* clean (110) surface of molybdenum, MoO2Cl2 adsorbed on a full inhibitor layer of thiophene (bound by thiophene → C4H4S*; 2.6 per nm²), 1.54 nm² cell: r²SCAN+rVV10 (remark: not checked against measurements) molecular adsorption energy, E(surface + molecule) − E(surface) − E(molecule) -2.29 eV
* Si(001)-(2×1):H surface, apart from the reacting sites, reaction GeH4(g) → GeH3* + H* (dissociative adsorption; GeH3 goes to the Ge atom and H to the Si atom) at the two atoms of one dimer (bare Si and bare Ge), 2.36 nm² cell: transition-state theory on ωB97M-V//r²SCAN+rVV10 (remark: r2SCAN+rVV10 missed its lab check on barriers) log10(k/s⁻¹) from the adsorbed state at 800 °C 9.9, log10(k/s⁻¹) from the adsorbed state at 1000 °C 10.3
* Si–H bond cleavage in the silicon cluster model SiH(SiH<sub>3</sub>)<sub>2</sub>-H by H<sub>2</sub>F<sub>3</sub>⁻ in aqueous solution, 3 further explicit waters, etchant at 1 mol/L, associative path: LC-ωPBE-D3(BJ)/SMD//B3LYP-D4 (remark: this method missed its lab check) reactant-complex free energy at 25 °C, referenced to the free reactants 28.3 kJ/mol, first transition-state Gibbs energy referenced to infinitely separated reactants (silicon–fluorine bond formation and 2 hydrogen transfers, 25 °C) 75.8 kJ/mol, ΔG(separated reactants → intermediate adduct) at 25 °C 74.3 kJ/mol, ΔG(TS2) vs. separated reactants (Si-H breaks, 2 H transfers, 25 °C) 83.5 kJ/mol, G(product complex) − G(separated reactants) at 25 °C -29.9 kJ/mol
* gas-phase reaction VO(NMe2)3 → V(O)H(NMe2)2 + MeN=CH2: r²SCAN-D4//PBE0-D3(BJ) (remark: not checked against measurements) reaction enthalpy ΔH<sub>r</sub> at T = 298 K 186.2 kJ/mol
* amorphous HfO2 with 6.7 OH per nm², reaction O-H* + HfCp2Cl2 → O-Hf(C5H5)2Cl* + HCl (HfCp2Cl2 = dichlorobis(cyclopentadienyl)hafnium) at a full inhibitor layer of (dimethylamino)trimethylsilane (bound by SiMe3(NMe2) + H* → SiC3H9* + C2H7N; 2.5 per nm²), less one molecule per cell,, 1.19 nm² cell: HSE06-D3(BJ)//r²SCAN+rVV10 (remark: not checked against measurements; from a constrained structure, not a true saddle; one patch of a glass that a learned potential made) E<sub>TS</sub> relative to the separated reactants 0.23 eV, energy barrier with respect to the adsorbed state 1.57 eV, shift of the transition-state energy by the inhibitor, inhibited less uninhibited surface, each at its best site 1.03 eV
* gaseous MoO(acac)2, name: bis(acetylacetonato)oxomolybdenum: ωB97M-V//ωB97X-D3(BJ) ΔE<sub>relax</sub> (cation, neutral geometry → cation geometry) -0.42 eV
* Nb<sub>3</sub>Ir (Pm-3n), r2SCAN structure: r²SCAN+SOC + Boltzmann transport with a constant mean free path (remark: not checked against measurements) orbital magnetoresistance with the field perpendicular to the current (three-axis average, field × mean free path = 100 T nm) 1.6 %, orbital magnetoresistance with the field perpendicular to the current (three-axis average, field × mean free path = 1000 T nm) 38 %, relative resistivity change from orbital motion in a longitudinal magnetic field, averaged over three axes at Bℓ = 100 T nm 0.65 %, relative resistivity change from orbital motion in a longitudinal magnetic field, averaged over three axes at Bℓ = 1000 T nm 5.7 %
* reaction Ni(tmeda)Cl2* → Ni(tmeda)Cl* + Cl* on Al/Ni-terminated NiAl(110), tmeda: tetramethylethylenediamine: harmonic transition-state theory on rev-vdW-DF2 (remark: this method missed its lab check on barriers; further bonds break past the saddle) log10 of the forward rate constant in s⁻¹ at 200 °C 10.5, log10 of the forward rate constant in s⁻¹ at 300 °C 10.9, log10 of the forward rate constant in s⁻¹ at 400 °C 11.2, log10 of the reverse rate coefficient in s⁻¹ per surface site at 300 °C, for unit coverages of the reacting species 2.8, log10 of the reaction probability per gas-surface collision at 300 °C 0.0
* Ta<sub>2</sub>N (P-3m1), randomly distributed Ta vacancies, 6.1 per 100 lattice sites, or 9% of the Ta sites: PBEsol D<sub>calc</sub> 14.7 g/cm^3, ΔV/V<sub>0</sub> vs. the defect-free crystal with equal site count (uncertainty ≥ 0.5 percentage points) -1.8 %
* C<sub>2</sub>H<sub>6</sub> adsorbed on the (131) surface of C54-phase TiSi<sub>2</sub> with mixed Si/Ti termination (lattice parameters a < b < c): optB88-vdW//rev-vdW-DF2 (remark: the same calculation in rev-vdW-DF2 missed its lab check on binding energies) harmonic Gibbs free energy of adsorption at 10 Pa and 200 °C 0.45 eV, harmonic Gibbs free energy of adsorption at 10 Pa and 300 °C 0.66 eV, harmonic Gibbs free energy of adsorption at 10 Pa and 400 °C 0.86 eV
* dissociative ionization of gas-phase RuO<sub>2</sub>I by electron impact to give RuO<sub>2</sub>⁺ + I + 2e⁻: r²SCAN-D4//ωB97X-D3(BJ) (remark: not checked against measurements; includes a large, rough spin-orbit shift) 0 K thermochemical threshold energy 12.39 eV
* C14 ReBe<sub>2</sub>: PBEsol (remark: not checked against measurements) electron-phonon coupling constant λ 0.447, a-axis transport EPC constant 0.442, λ<sub>tr</sub> along the c axis 0.451, Allen-Dynes logarithmic average phonon frequency 25.2 meV